First-principles data

According to rev-vdW-DF2, an ordered monolayer of the amine C8H19N (R-NH2 → RNH2*, R = octyl) on bare (111)-oriented aluminum surface (1-molecule cell, 3.63 molecules/nm²) has a number of gauche defects in the tails of 0 per cell, an average number of molecule–surface bonds of 1 per molecule and an adsorbate–surface N–Al bond length of 2.14 Å.